Computed values

Task: estimate the HSE06 result for monoclinic PbGeBr₄ (space group P2/m) (remark: doubtful: it includes the strain energy of another functional's geometry).
Answer: energy relative to the C2 structure 13.64 meV/atom